Within LDA, the (11-20) facet of SnGe3 [R-3] (film thickness 10.3 Å) is found to have a density of electronic states g(E) within roughly 0.2 eV on either side of the Fermi level of 0.363 states/eV per atom.
Sn_Sb in GaHf5Sb3 [P6_3/mcm] (1 of 12 replaced) was studied in optB88-vdW (remark: doubtful: it includes the strain energy of another functional's geometry), where its energy of substitution equals 0.00 eV.
Br_O (site 3 of 3) in MgSeO4 [Pnma] (1 of 32 replaced) was studied in LDA, where its calculated energy of the lowest unoccupied state relative to the highest occupied state equals 0.435 eV.
The (111) facet of Cs2PoI6 [Fm-3m] (film thickness 13.5 Å) was studied in BLYP+D3(BJ), where its electron affinity (EA) equals 3.96 eV.
Within rVV10, the (100) surface of CaRh2Si2 [I4/mmm] (6.1 Å film) is found to have a surface energy of 1.72 J/m².
The (10-11) surface of Cs3Bi2Cl9 [P321] (10.8 Å film) was studied in PBEsol+D3, where its electron affinity (EA) equals 3.25 eV.
Within HSE12s+SOC, the (110) surface of WMoGe2Si2 [P4/mmm] (4.6 Å film) (remark: doubtful: it includes the strain energy of another functional's geometry) is found to have a surface energy of 2.27 J/m².
The (001) facet of ZrGe3 [Cmcm] (film thickness 9.6 Å) was studied in r2SCAN, where its average distance from each atom to its closest neighbor equals 2.576 angstrom, its slab thickness between the outermost nuclei equals 7.826 angstrom and its separation of the closest pair of atoms equals 2.467 angstrom.
Within HSE06, the (11-20) facet of ZnCa [R-3m] (film thickness 8.7 Å) is found to have a calculated Eg of 0.00 eV.
Vac_Ga^{0} in Ga2Pt2Ba [I4/mmm] (supercell of 25 atoms) was studied in HISS, where its density of electronic states g(E) within roughly 0.4 eV on either side of the Fermi level equals 0.407 states/eV per atom.
Within PBEsol, AlFe6Si5 [Immm] is found to have a unit-cell edge length a of 3.896 angstrom, a cell parameter along the b axis of 5.511 angstrom, a unit cell dimension c of 11.68 angstrom, a volumetric mass density of 6.652 g/cm^3, an average distance from each atom to its closest neighbor of 2.366 angstrom and a separation of the closest pair of atoms of 2.358 angstrom.
Ga4IrCa [Pmma] was studied in r2SCAN, where its unit-cell edge length a equals 7.847 angstrom, its cell parameter along the b axis equals 4.026 angstrom, its unit cell dimension c equals 6.933 angstrom, its volumetric mass density equals 7.752 g/cm^3, its average distance from each atom to its closest neighbor equals 2.604 angstrom and its separation of the closest pair of atoms equals 2.375 angstrom.
Within r2SCAN, the (100) surface of Ti5Sn [Cmmm] (8.0 Å film) is found to have a calculated Eg of 0.00 eV.
The (0001) facet of AlCo2Ge2 [P-3m1] (film thickness 14.1 Å) was studied in r2SCAN, where its density of electronic states g(E) within roughly 0.2 eV on either side of the Fermi level equals 0.359 states/eV per atom.
The (010) surface of Ca6Zn5Ga [Cmmm] (22.9 Å film) was studied in SG4 (remark: doubtful: it includes the strain energy of another functional's geometry), where its surface energy equals 0.77 J/m².
Pb_Sn (site 3 of 3) in BiSn5Se6 [C2/m] (1 of 20 replaced) was studied in r2SCAN (remark: doubtful: the cells may differ in a second way, such as a distortion that only some of them made, so their differences needn't come from the stated change), where its unit-cell edge length a equals 7.319 angstrom, its cell parameter along the b axis equals 12.83 angstrom, its unit cell dimension c equals 7.527 angstrom and its volumetric strain based on volume per atom equals 0.746 %.
The (110) facet of Te [Pm-3m] (film thickness 8.9 Å) was studied in LDA, where its electron work function equals 4.93 eV. Experimentally, Te (P3121) has a work function of 4.7 eV (polycrystal, preferred literature value).
InAlPt6 [Fm-3m] was studied in HSE06, where its density of electronic states g(E) within roughly 0.4 eV on either side of the Fermi level equals 0.516 states/eV per atom, its Voigt–Reuss–Hill shear modulus equals 80.39 GPa, its aggregate Young's modulus Y (VRH) equals 216.4 GPa, its c11 equals 316.2 GPa, its c12 equals 193.3 GPa and its c44 equals 96.23 GPa.
Within HSE06, a (100) film of Fe10Si (about 10 Å thick, with Ru for the outermost Fe) (remark: doubtful) is found to have an electron work function of 4.05 eV.
Ba2Bi3SbO8 [Cm] was studied in r2SCAN+D3(BJ), where its electron band mass equals 0.45 mₑ.
The (001) surface of Pb4CdS5 [I4/m] (11.7 Å film) was studied in HISS, where its ionisation energy equals 5.11 eV.
Within PBEsol, the (100) facet of VO2 [P-1] (film thickness 13.8 Å) is found to have a density of electronic states g(E) within roughly 0.2 eV on either side of the Fermi level of 0.377 states/eV per atom, a DOS spin polarization near EF of 99.31 % and a largest atomic spin magnetic moment of 1.205 μB.
Within PBEsol+SOC, the (001) facet of MnTiSc2Si2 [P-4m2] (film thickness 7.0 Å) is found to have a density of electronic states g(E) within roughly 0.2 eV on either side of the Fermi level of 0.822 states/eV per atom, a largest atomic spin magnetic moment of 1.615 μB and a maximum absolute site-resolved orbital moment m_orb of 0.021 μB.
The (100) surface of Mg2HgZn2Te5 [Imm2] (4.4 Å film) was studied in HSE06, where its calculated Eg equals 3.00 eV.
WYN3 [C2/m] was studied in r2SCAN+SOC, where its formation energy per atom equals -1.14 eV per atom.
Within r2SCAN+D3(BJ), a 2D form of ReWS4 [Cm] (number of layers: 2) is found to have an electron work function of 4.36 eV.
Pb_In in V2In2O7 [C2/m] (25% Pb doping) was studied in r2SCAN, where its calculated largest eigenvalue gap in the neighborhood of the Fermi level equals 0.976 eV and its calculated energy of the lowest unoccupied state relative to the highest occupied state equals 0.225 eV.
Within PBEsol, the (11-20) facet of Sb4Te3 [R-3m] (film thickness 10.8 Å) is found to have a calculated Eg of 0.00 eV.
Within vdW-DF3-opt1, the (100) surface of V4N3 [I4/mmm] (10.1 Å film) is found to have a density of electronic states g(E) within roughly 0.2 eV on either side of the Fermi level of 0.721 states/eV per atom.
Ag2YLaCa2Te6 [C2/m] was studied in MACE-MPA-0 (machine-learned potential), where its bulk modulus B0 equals 34 GPa.
H_i^{0} in MoNbV2Te8 [Pmm2] (pure-element reservoirs, 24-atom supercell) was studied in HSE06 (remark: doubtful: it includes the strain energy of another functional's geometry), where its energy of formation equals -0.38 eV.
Within HSE06, the (11-20) facet of InSnRbCl6 [P312] (film thickness 10.6 Å) is found to have an ionisation energy of 7.32 eV.